First-principles data

At the r²SCAN with HSE06 band edges level, a germanium vacancy in monoclinic Ba2GeO4 [P2_1/c, #14] (growth conditions giving the lowest defect formation energy) (remark: further charges may be stable) shows a charge-state -3 formation energy (E_F at the VB maximum) of 11.53 eV and a charge-state -4 formation energy (E_F at the VB maximum) of 14.89 eV.